First-principles data

formula; symmetry; system; experimental value; theory; remark; result
Be2GeSiP4; I-4, No. 82; -; -; MACE-MPA-0+D3(BJ) (machine-learned potential); -; "shear modulus (Hill average) 54.17 GPa; Young's modulus (Hill average) 137.6 GPa; elastic constant C11 144.2 GPa; elastic constant C12 76.77 GPa; elastic constant C13 77.85 GPa; elastic constant C33 141.9 GPa"
Sr2HfZrO6; I4/m, No. 87; -; -; HSE06; -; formation energy -3.5 eV per atom
Pd4NiAl5 (110) surface; P4/mmm, No. 123; film thickness 8.5 Å; -; HSE06; -; calculated band gap 0.0 eV
V2WMoTe8; Pmm2; Se substituting for Te (next to 2 Mo and 1 V), 1 in 16; -; r²SCAN+rVV10; -; "density of states within about 0.4 eV of the Fermi level 0.409 states/eV per atom; net spin moment of the cell 3.406 μB; largest spin moment on one atom 1.343 μB"
HfVS2Te2; P2/m; -; -; PBEsol+DMFT; -; "largest lasting moment of a d shell in the paramagnet 1.468 μB; largest instantaneous moment of a d shell 2.172 μB"
osmium disilicide (OsSi2); Cmce, No. 64; (001) facet, film thickness 10.3 Å; -; TM; doubtful: it includes the strain energy of another functional's geometry; surface energy 2.5 J/m²
Mg4Au3Ga; P4/mmm; (110) surface, 9.3 Å film; -; PET-OMat-S (machine-learned potential); -; surface energy 0.7 J/m²
ilmenite-type LiNbO3; R-3; In substituting for Nb, 1 in 8; undoped LiNbO3 (R3c): band gap = 4.0 eV (approximate); DD-RSH-CAM; doubtful; calculated widest gap near the Fermi level 2.982 eV
PZO (PbZrO3); Imma, No. 74; yttrium incorporated on the zirconium sublattice (Y_{Zr}), 1 of 6 replaced; -; r2SCAN; -; substitution energy 2.5 eV
PtAu3; P-6m2; -; -; PET-MAD-S 1.6 (machine-learned potential); -; formation energy 0.0 eV per atom
Ta4Ir5Zn (101) surface; P4/mmm, No. 123; film thickness 11.4 Å; -; HSE06; doubtful: it includes the strain energy of another functional's geometry; surface energy 2.9 J/m²
ScAgAl; P-62c, No. 190; -; -; PET-OMAD-S (machine-learned potential); doubtful; "elastic constant C44 65.58 GPa; highest zone-centre vibration of the computed cell 285.2 cm⁻¹; Poisson's ratio (Hill average) 0.318; longitudinal speed of sound in a polycrystal 5.004 km/s; transverse speed of sound in a polycrystal 2.587 km/s; elastic Debye temperature 328.0 K"
ordered Hf0.75Ti0.25S2; R-3m, No. 166; -; -; MACE-MPA-0 (machine-learned potential); -; volume 23 Å³ per atom
TiCo2Al2; R3m; Ga substituting for Co (next to 6 Al and 6 Co), 1 in 14; -; r2SCAN; doubtful: it includes the strain energy of another functional's geometry; substitution energy 0.4 eV
RbScTe2; R-3m; -; -; PBEsol; -; "elastic constant C13 20.64 GPa; elastic constant C33 59.38 GPa; elastic constant C44 21.74 GPa; Poisson's ratio (Hill average) 0.254; longitudinal speed of sound in a polycrystal 3.458 km/s; transverse speed of sound in a polycrystal 1.987 km/s"
CsSrBi (101) surface; P4/nmm, No. 129; film thickness 9.6 Å; -; SCAN+rVV10; doubtful: it includes the strain energy of another functional's geometry; surface energy 0.4 J/m²
Ni7RhAl8; Cmmm, No. 65; middle pair; -; PBEsol; -; "density of states within about 0.4 eV of the Fermi level 0.450 states/eV per atom; interaction energy of the pair (negative for attraction) 0.005 eV"
CoCu5Sn6 (11-20) surface; R-3, No. 148; film thickness 7.0 Å; -; HSE06; -; calculated band gap 0.0 eV
Sc5CoAg4 (110) surface; P4/mmm, No. 123; film thickness 9.2 Å; -; r2SCAN; -; surface energy 1.3 J/m²
Ag2InGaSe2Te2; C2; Sb substituting for Se, 1 in 8; -; r²SCAN+rVV10; -; "net spin moment of the cell 1 μB; largest spin moment on one atom 0.241 μB"
hcp ruthenium; -; tantalum on a lattice site (Ta_{Ru}), 1 of 36 replaced; -; HSE06; -; substitution energy -1.0 eV
V2Rh3; Immm; (001) surface, 13.7 Å film; -; PBEsol; -; work function 4.4 eV
NbPtGe; Pnma; (010) surface, 3.9 Å film; -; r2SCAN; -; work function 4.4 eV
Cs2CaCd2Te4; P-1, No. 2; rubidium incorporated on the cesium sublattice (Rb_{Cs}), 1 of 8 replaced; -; HSE06; -; substitution energy 0.1 eV